Calculated properties

Within HSE, Sr on Al's site in ScAl7N8 (Cm) (an ordered alloy, on the 2a site with 4 N neighbours at a mean 1.91 Å) (remark: this charge state isn't settled) is found to have a distance from the Sr atom to its nearest neighbour, N (charge -1) of 2.30 Å and a displacement of the Sr atom from the lattice site (charge -1) of 0.05 Å.